Computed values

Compound	Symmetry	Theory	Result
triclinic Ag₂InAlS₂Se₂	P1	r²SCAN+SOC	electron effective mass 0.16 mₑ
ZnGa2SiAs3P	Cm	PBEsol	maximum zone-centre vibrational frequency of the computational cell 439.3 1/cm; excess enthalpy over a mechanical mixture of I4̄2m ZnGa₂SiAs₄ and I4̄2m ZnGa₂SiP₄ 3.460 meV/atom